Calculated properties

compound  space group  system  functional  remark  surface energy [J/m²]
SrPtCuAs2  P4/nmm  (100) surface, 4.3 Å film  r²SCAN  -  0.75
LiSrAs  Pnma  (010) surface, 6.7 Å film  BEEF-vdW  doubtful: it includes the strain energy of another functional's geometry  0.70